{"formula": "strontium silver nitride Sr6AgN", "sg": "C2/m", "xc": "DFT-LDA", "density of states N(E) averaged over approximately E_F ± 0.2 eV [states/eV per atom]": 0.750}